Computed values

| Compound | Case | Method | Remark | Thermochemical threshold energy at 0 K [eV] |
|---|---|---|---|---|
| gas-phase dissociative electron attachment e⁻ + AlMe(hfac) → Al(hfac) + CH3⁻ | hfac: hexafluoroacetylacetonato | B2GP-PLYP-D3(BJ)//ωB97X-D3(BJ) | not checked against measurements | 3.00 |
| the gas-phase ion-pair formation e⁻ + CBr3I → CBr2I⁺ + Br⁻ + e⁻ | - | r2SCAN-D4//ωB97X-D3(BJ) | not checked against measurements | 6.39 |
| the gas-phase dissociative ionization e⁻ + InMe(NH2) → In(NH2)⁺ + CH3 + 2 e⁻ | - | ωB97M-V//ωB97X-D3(BJ) | not checked against measurements | 8.72 |
| dissociative electron ionisation of isolated HfF4(C2H4) (products: HfF4, C2H4⁺, 2 e⁻) | - | PBE0-D3(BJ)//ωB97X-D3(BJ) | not checked against measurements | 10.53 |